DFT results

According to r2SCAN, Sr2Au2In3 (C2/m) has an absorptive part of the interband relative permittivity at 3 eV of 8.0 and an absorptive part of the interband relative permittivity at 5 eV of 4.1. At the r2SCAN level, Ba2RhPt3Ge4 (P-4m2, tetragonal) shows an absorptive part of the interband relative permittivity at 0.5 eV of 43, an absorptive part of the interband relative permittivity at 0.75 eV of 37, an absorptive part of the interband relative permittivity at 1 eV of 40, an absorptive part of the interband relative permittivity at 1.25 eV of 26, an absorptive part of the interband relative permittivity at 1.5 eV of 24 and an absorptive part of the interband relative permittivity at 2 eV of 12. At the r2SCAN level, CaLa3Pt8 (R3m, rhombohedral) shows an absorptive part of the interband relative permittivity at 0.5 eV of 52, an absorptive part of the interband relative permittivity at 0.75 eV of 55, an absorptive part of the interband relative permittivity at 1 eV of 44, an absorptive part of the interband relative permittivity at 1.25 eV of 26, an absorptive part of the interband relative permittivity at 1.5 eV of 29 and an absorptive part of the interband relative permittivity at 2 eV of 20. At the r2SCAN level, Sr2PtAuP2 (P-6m2, hexagonal) shows an absorptive part of the interband relative permittivity at 0.5 eV of 0.50, an absorptive part of the interband relative permittivity at 0.75 eV of 5.5, an absorptive part of the interband relative permittivity at 1 eV of 9.0, an absorptive part of the interband relative permittivity at 1.25 eV of 22, an absorptive part of the interband relative permittivity at 1.5 eV of 15 and an absorptive part of the interband relative permittivity at 2 eV of 8.5. At the r2SCAN level, Ru5InSi4 (P4/mmm) shows an absorptive part of the interband relative permittivity at 0.5 eV of 43, an absorptive part of the interband relative permittivity at 0.75 eV of 27, an absorptive part of the interband relative permittivity at 1 eV of 17, an absorptive part of the interband relative permittivity at 1.25 eV of 12, an absorptive part of the interband relative permittivity at 1.5 eV of 13 and an absorptive part of the interband relative permittivity at 2 eV of 14. According to r2SCAN, Ca6GaSn2 (P-62m, hexagonal) has an absorptive part of the interband relative permittivity at 3 eV of 6.4 and an absorptive part of the interband relative permittivity at 5 eV of 5.3. At the r2SCAN level, HfPt5Sb (P4/mmm, tetragonal) shows an absorptive part of the interband relative permittivity at 0.5 eV of 70, an absorptive part of the interband relative permittivity at 0.75 eV of 46, an absorptive part of the interband relative permittivity at 1 eV of 29, an absorptive part of the interband relative permittivity at 1.25 eV of 24, an absorptive part of the interband relative permittivity at 1.5 eV of 26 and an absorptive part of the interband relative permittivity at 2 eV of 29. According to r2SCAN, YAl4 (Imma) has an absorptive part of the interband relative permittivity at 3 eV of 20 and an absorptive part of the interband relative permittivity at 5 eV of 6.3. According to r2SCAN+rVV10, Ta2PdSe4S2 (C2/m, monoclinic) has an absorptive part of the interband relative permittivity at 0.5 eV of 18, an absorptive part of the interband relative permittivity at 0.75 eV of 6.9, an absorptive part of the interband relative permittivity at 1 eV of 7.2, an absorptive part of the interband relative permittivity at 1.25 eV of 6.3, an absorptive part of the interband relative permittivity at 1.5 eV of 5.8 and an absorptive part of the interband relative permittivity at 2 eV of 7.5. According to r2SCAN+rVV10, BaCu2Sb3 (I4/mmm) has an absorptive part of the interband relative permittivity at 0.5 eV of 27, an absorptive part of the interband relative permittivity at 0.75 eV of 19, an absorptive part of the interband relative permittivity at 1 eV of 19, an absorptive part of the interband relative permittivity at 1.25 eV of 17, an absorptive part of the interband relative permittivity at 1.5 eV of 17 and an absorptive part of the interband relative permittivity at 2 eV of 15. At the r2SCAN level, Ca2Rh3IrSn4 (P-4m2, tetragonal) shows an absorptive part of the interband relative permittivity at 0.5 eV of 90, an absorptive part of the interband relative permittivity at 0.75 eV of 47, an absorptive part of the interband relative permittivity at 1 eV of 38, an absorptive part of the interband relative permittivity at 1.25 eV of 27, an absorptive part of the interband relative permittivity at 1.5 eV of 21 and an absorptive part of the interband relative permittivity at 2 eV of 12. According to r2SCAN, Pd4SnB (Cmc21, orthorhombic) has an absorptive part of the interband relative permittivity at 0.5 eV of 82, an absorptive part of the interband relative permittivity at 0.75 eV of 48, an absorptive part of the interband relative permittivity at 1 eV of 31, an absorptive part of the interband relative permittivity at 1.25 eV of 22, an absorptive part of the interband relative permittivity at 1.5 eV of 22 and an absorptive part of the interband relative permittivity at 2 eV of 14. According to r2SCAN, CaPt2AlSi (I-4m2, tetragonal) has an absorptive part of the interband relative permittivity at 3 eV of 5.7 and an absorptive part of the interband relative permittivity at 5 eV of 4.8. According to r2SCAN, Mg8Ag2Au (C2/m, monoclinic) has an absorptive part of the interband relative permittivity at 3 eV of 6.0 and an absorptive part of the interband relative permittivity at 5 eV of 1.4. At the r2SCAN level, Mo3Al2C (P4132) shows an absorptive part of the interband relative permittivity at 0.5 eV of 110, an absorptive part of the interband relative permittivity at 0.75 eV of 72, an absorptive part of the interband relative permittivity at 1 eV of 47, an absorptive part of the interband relative permittivity at 1.25 eV of 41, an absorptive part of the interband relative permittivity at 1.5 eV of 28 and an absorptive part of the interband relative permittivity at 2 eV of 20. At the r2SCAN level, Sr2Au5Al (I4mm) shows an absorptive part of the interband relative permittivity at 3 eV of 4.6 and an absorptive part of the interband relative permittivity at 5 eV of 3.6.